First-principles data

HSE gives the S_N substitutional at a three-Ga-backed N dangling-bond site near the HfO2/GaN(0001) interface (d = 1.2 Å into GaN, interface 2: N-polar GaN(000-1)/HfO2) (remark: one site in one model; not checked against measurements) a passivation reaction energy (negative if exothermic) exchanging atoms with orthorhombic S8 and N2 molecules (Fermi level at mid-gap of GaN) of -1.04 eV.